First-principles data

crystal, system, theory, remark, result
slab of Pca2_1 Hf₀.₅Zr₀.₅O₂(001) in contact on both sides with the Co face of short-circuited CoSi₂(001) electrodes, "8 cation planes thick, ordered alloy, fluorite-type CoSi2 strained to fit the film, abrupt single-domain model, polarization counted from cubic fluorite, polarized from bottom to top, with one O vacancy in the outermost layer at the top interface, one per 53 Å², neutral cell", r2SCAN+rVV10, not checked against measurements; the electrode is strained by up to 5.1%, d(vacancy–nearest Zr) after relaxation 1.96 Å; d(vacancy–nearest O) after relaxation 2.38 Å; d(vacancy–nearest Hf) after relaxation 2.09 Å; d(vacancy–nearest Co) after relaxation 1.73 Å
"MFM capacitor at V = 0 (film: Pca21 Hf₀.₅Zr₀.₅O₂ (001), both electrodes: W (110))", "8 cation planes thick, ordered alloy, bcc W strained to fit the film, abrupt single-domain model, polarization counted from cubic fluorite, polarized from bottom to top, with one O moved from the film's outermost layer into the electrode at the top interface, one per 79 Å², neutral cell", r2SCAN+rVV10, not checked against measurements, d(vacancy–nearest Zr) after relaxation 2.05 Å; d(vacancy–nearest W) after relaxation 2.08 Å; d(vacancy–nearest O) after relaxation 2.11 Å; d(vacancy–nearest Hf) after relaxation 2.14 Å; distance from the moved O to the nearest W (after relaxation) 1.97 Å